Computed values

We ran WC on TaNbC2 (P4/mmm) and found that its E_form is -0.67 eV atom⁻¹.